Computed values

compound; space group; case; theory; remark; result
InGaZnO4 (amorphous, quench rate = 3 K/ps); -; Ga atom (bonded to 4 O at 1.83 to 1.85 Å), melt-quench model no. 1, without defects; r²SCAN; "such values missed their lab check; a learned potential made the glass"; "quadrupole coupling C_Q of ⁷¹Ga 23.7 MHz; field-gradient asymmetry η 0.43"
Ge dangling bond back-bonded to two Ge and one O near the GeO2/Ge(001) interface; -; 0.9 Å into the Ge from interface 1, total charge 0, reaction: Ge• + H2 → Ge-H + H; r²SCAN + harmonic transition-state theory; "one path at one site in one model; the released atom ends up bonded, not free; only H's modes are counted; no tunnelling; not checked against measurements"; "kinetic isotope effect on the forward rate, hydrogen over deuterium (at 125 °C) 4.8; kinetic isotope effect on the forward rate, hydrogen over deuterium (at 400 °C) 2.8"
porous OSG low-k dielectric (SiCOH) with Si:CH3 = 3:2 (represented by Si27C18O45H54); -; reaction Si-CH3 + H2 → Si-H + CH4 of one molecule with one Si-CH3 bond, attack at the Si of one SiO3C1 unit, 1.84 Å bond taken as typical, leaving C attached to 3 H and 1 Si at 111°, 111° and 112° to this bond; r²SCAN+rVV10; "not checked against measurements; the glass is a bond-switching model"; energy of the molecule beside the bond before it reacts (relative to the free gas and the empty glass) -0.04 eV
perovskite CaTiO3 supercell of 8 formula units with 2 Ti replaced by Al and 1 O removed; -; stress-free P1 structure, lowest-energy arrangement identified; r²SCAN+rVV10; not checked against measurements; "mean bond length of Ca 2.477 Å; shortest bond of Ca 2.281 Å; effective coordination number of Ca 7.7; largest displacement of Ca from its ideal site 0.22 Å; mean bond length of Ti 1.948 Å; shortest bond of Ti 1.910 Å"
rhombohedral perovskite AlLaO3; -; point defect F_{O}, most stable geometry for each charge state; HSE; "rough, as the host's stress is far from linear; not checked against measurements"; "change in formation energy at a hydrostatic volume change of -1.5% (charge +1, Fermi level at the valence band top) 20 meV; change in formation energy at a hydrostatic volume change of +1.5% (charge +1, Fermi level at the valence band top) -22 meV; change in formation energy at +2% biaxial strain in the (001) plane (charge +1, Fermi level at the valence band top) 36 meV; change in formation energy at -1% strain under uniaxial stress along [100] in the most favourable orientation (charge +1, Fermi level at the valence band top) 78 meV; change in formation energy at +1% strain under uniaxial stress along [100] in the most favourable orientation (charge +1, Fermi level at the valence band top) 30 meV"
Sn_4 cluster on α-cristobalite SiO2(101) with 4.9 single silanols per nm²; -; best structure from the search, no reaction with the substrate; rev-vdW-DF2; "the same calculation in r2SCAN+rVV10 missed its lab check; the program warned about an electronic state"; binding energy per atom against free atoms (positive if bound) 2.47 eV
cluster of 4 Zn atoms on the clean Ti termination of TiN(111); -; best structure from the search, no reaction with the substrate; RPBE; "the same calculation in r2SCAN+rVV10 missed its lab check; a larger cell may hold a lower, longer shape; the slab's magnetism may be an artefact"; "binding energy per atom against isolated adatoms (positive if bound) 0.08 eV; energy to detach one atom as an isolated adatom 0.10 eV; energy per atom relative to the bulk metal -0.55 eV; binding energy per atom against free atoms (positive if bound) 1.29 eV; energy to split into adsorbed clusters of 2 and 2 atoms 0.17 eV"
NaTl; Cmcm; r2SCAN structure, axes c < b < a; LAK; -; ballistic conductance per area (across the (111) plane) 0.457 ×10¹⁵ S/m²
Si(001)-(2×1) with no spectator adsorbates around the reaction site; -; "reaction SiH3* → SiH2* + H* (decomposition of an adsorbed fragment; the group's H moves to a surface Si atom that is bonded to its site, and its Si atom bonds to a surface Si atom that is bonded to its site) at neighbouring atoms of two dimers in one row (Si-SiH3 and Si-H), in-plane supercell area 2.36 nm²"; r²SCAN+rVV10; "not checked against measurements; a state with two lone dangling bonds may have a lower, spin-polarized form"; reaction energy -0.19 eV
the reaction SiI3OCH3* → SiI2OCH3* + I* on Si-terminated TaSi2(10-12); -; -; r²SCAN+rVV10//rev-vdW-DF2; "not checked against measurements; the surface itself rearranges"; reaction energy (each species adsorbed separately) -1.80 eV
elementary step Al(C2H5)3* → Al(C2H5)2* + C2H5* over the Al/Ni termination of NiAl(110) after deposition of 12.8 Al atoms per nm²; -; slab cell with a surface area of 0.94 nm²; rev-vdW-DF2; "this method missed its lab check on clean surfaces' barriers; an adsorbed state may be short-lived; no saddle, as the path falls straight to the products"; energy of the proposed path's top above the adsorbed reactant 0.00 eV
amorphous oxide with a metal composition of In:Ga:Zn = 2:2:1; -; "Zn atom (neighbours O at 1.99, 2.01, 2.07, 2.13 and 2.14 Å; nearest metal Ga at 2.88 Å), melt-quench model no. 5, without defects"; r²SCAN; "not checked against measurements; a learned potential made the glass"; initial-state Zn 1s binding-energy shift (relative to its element's mean in the defect-free film) 0.27 eV
Al; Fm-3m; free-standing (111) nanofilm (thickness 5.07 nm), thickness of 22 atomic planes; PBEsol on rescaled r²SCAN geometries; -; density of states at the Fermi level 0.410 states/(eV atom)
clean rutile SnO2(110) surface; -; ligand transfer O* + SO2Cl2 → O-SO2Cl* + Cl*, which hands Cl to a top Sn atom (originally bonded to 5 O), 1.29 nm² slab cell; r²SCAN+rVV10; sensitive to the slab's thickness; "length of the new Cl-Sn bond in the product 2.35 Å; length of the new S-O bond in the product 1.58 Å"
reaction Rh(C2H4)(Cp)* → Rh(C2H4)* + (Cp)* on Al/Rh-terminated RhAl(110); -; -; rev-vdW-DF2; -; "Rh-C distance in the transition state (breaking bond) 2.98 Å; magnitude of the transition state's imaginary frequency (rigid slab) 83 cm-1; net Bader charge on the adsorbate in the transition state -1.28 e; zero-point correction to the forward barrier -0.05 eV"
amorphous Al2O3 with 7.2 OH per nm²; -; C atom (bonded to 3 H and O) of intact adsorbed MeOH, coverage 0.90 per nm²; PBEsol ΔSCF on r²SCAN+rVV10 geometries; "one small patch, and a learned potential made the glass; the surface is metastable, as it has a lower form"; core-level C 1s binding energy (from the vacuum level of the adsorbate-free surface, calibrated to one measured line) 292.38 eV